bare Ru(0001) versus amorphous TiO2 with 4.1 OH per nm², initial uptake of tricarbonyl(trimethylenemethane)ruthenium after the inhibitor butanal (100 Pa; a layer with a one-molecule gap in each cell wherever it stays), precursor at 10 Pa
functional: transition-state theory on r²SCAN+rVV10 (no better than guessing on published processes)
remark: this method missed its lab check on sticking probabilities; first steps on ideal surfaces, not a film's selectivity; one patch of a glass that a learned potential made; the limits are for a further step that takes 1 s or no time; this approach missed its lab check on selectivity; uptake on Ru(0001) is rough; uptake on TiO2 is rough
minimum log10 ratio of the uptake rate on Ru(0001) to that on TiO2 at 350 °C: 6.6
upper limit of the log10 uptake-rate ratio Ru(0001)/TiO2 at 350 °C: 8.4